Simulation summary

Crystal; Symmetry; Case; Functional; Electron affinity [eV]; observed
orthorhombic MgCdHgS3 (010) surface; Imm2; 8.2 Å thick layer; MS-PBEl; 4.0; -
monoclinic Rb2SrSn2Se4 (100) surface; C2/m; 7.9 Å thick layer; GGA-PBEsol; 3.2; -
orthorhombic Ga2Al3P4As (010) surface; Imm2; 5.8 Å thick layer; rSCAN; 5.1; -
Na2Li2PbSb2; -; (10-11) film, thickness t ≈ 8 Å (ordered-cell indices), In substitution at the outermost Li sites; HSE; 3.6; -
anatase TiO2 (110) surface; I41/amd; 4.0 Å thick layer; LAK; 4.0; TiO2 (anatase, I41/amd): electron affinity = 4.1 eV (conduction band minimum relative to vacuum)
ZnGePAs; Cc; (010) surface, 3.9 Å film; WC; 4.4; -
trirutile NiTa2O6 (001) surface; -; 4.5 Å thick layer; GGA-PBEsol; 7.9; -
GaB4As5; Imm2; (100) surface, 6.9 Å film; LAK; 4.6; -